Simulation summary

PBEsol gives substitutional As on the Te site in antiperovskite Na3TeH (substitution level 1/8) a total spin magnetic moment of the cell of 1 μ_B and a largest single-site spin moment (m_max) of 0.578 μ_B.
r²SCAN+SOC predicts that a (10-10)-oriented surface of IrRhPd (P-3m1, no. 164) (d_slab = 7.0 Å) has a DOS within ~0.2 eV of EF of 1.411 states/eV per atom.
PBEsol gives a (11-20)-oriented surface of SrNiSi2 (R3m, no. 160) (d_slab = 7.8 Å) a surface energy σ of 1.0 J/m2.
r2SCAN predicts that a slab model of the (11-20) surface of CaLa2Ir (~8 Å thick, indexed on the ordered crystal's axes, outermost Ca replaced by Sr) has a DOS within ~0.2 eV of EF of 1.160 states/eV per atom.
BEEF-vdW gives substitutional Ge on the C site (site 5 of 6) in HfTa2Nb3C6 (P3m1, no. 156) (substitution level 1/24) (remark: doubtful: it includes the strain energy of another functional's geometry) a substitution energy E_sub of 3.6 eV.
PBEsol predicts that Zr3Ti3GaBi2 (P-62m) has a DOS within ~0.4 eV of EF of 0.572 states/eV per atom.
GFN1-xTB (tight binding) predicts that Pb4SeTe2S (Cmmm, no. 65) has a mean atomic volume of 28 A^3/atom.
HSE06 gives Sr2RhAuC (P4/mmm) a bulk modulus of 66 GPa.
PBEsol gives the (11-20) surface of SrMgAgZn (R3m) (4.7 Å film) a work function φ of 3.2 eV.
r²SCAN+D4 predicts that Cd4HgS3Te2 (Cm) has a CBM effective mass of 0.09 m_e.
PBEsol+SOC predicts that Nb substituting for Al in Pt3Al (I4/mcm) (25% Nb) has a DOS within ~0.4 eV of EF of 0.458 states/eV per atom.
r²SCAN+rVV10 predicts that a neutral He interstitial in TlMnAlF6 (P312) (27-atom cell, from the pure elements) (remark: doubtful: it includes the strain energy of another functional's geometry) has an E_f of 0.0 eV.